DFT results

crystal; system; functional; remark; result
supported Ir3 cluster on low-cristobalite SiO2(101) covered with OSiMe3 at 2.4 groups/nm² and OH at 2.4 groups/nm²; lowest-energy structure found, unreacted with the surface; rev-vdW-DF2; "the same calculation in r2SCAN+rVV10 missed its lab check; may include a change of the surface itself; an atom lies within the surface; rests on an intact structure that is metastable against reacting with the surface"; "E_b = [n E_adatom/slab − E_cluster/slab − (n − 1) E_slab]/n 1.85 eV; energy to remove one atom from the cluster as an isolated adatom 3.42 eV; energy per metal atom referenced to the bulk phase of the metal 3.89 eV; E_b = (E_slab + n E_atom − E_cluster/slab)/n 3.81 eV"
amorphous InGaZnO4 quenched at 3 K/ps; "Zn atom (bonded to 4 O; 3.51 Å from the defect) at interstitial H (charge +1; as a hydroxyl; nearest metals Zn at 2.4 Å, Zn at 2.5 Å, In at 2.6 Å, In at 2.8 Å and Ga at 3.3 Å)"; DFT (r2SCAN); "such values missed their lab check; a learned potential made the glass"; "C_Q (e²qQ/h) of ⁶⁷Zn -18.0 MHz; asymmetry parameter η of the electric field gradient tensor 0.45"